Compound & Space group & Functional & Atomic volume [A^3/atom] \\
\hline
Pb$_3$ZnSnS$_5$ & R3m, rhombohedral & hybrid DFT (HSE06) & 24.7 \\
LiVRhTl & F$\bar{4}$3m, cubic & DFT (PBEsol) & 14.9 \\